Simulation summary

HISS run on O_i point defect near the interface of a-Al2O3 on a-InGaZn4O7, 5.4 Å into the amorphous Al2O3 from interface 2, bonded to 1 O at charge +2, bonded to 4 Al at charge -2 (remark: one site in one model; the defect moves or rebonds away from this site; the same calculation in HSE06 missed its lab check) finished: trap energy ET − EV for the +2/0 transition, with respect to the a-InGaZn4O7 valence band = 1.28 eV
TASK run on an O vacancy with added H near the interface of amorphous HfO2 on amorphous InGaZn4O7, 0.1 Å into the amorphous InGaZn4O7 from interface 2 (remark: one site in one model; the glass itself may hold the carrier; the passivant doesn't stay bonded at the defect; includes a wider rearrangement of the stack; its depth differs with its charge; the same calculation in HSE06 missed its lab check) finished: trap energy ET − EV for the +3/+1 transition, with respect to the a-InGaZn4O7 valence band = 2.16 eV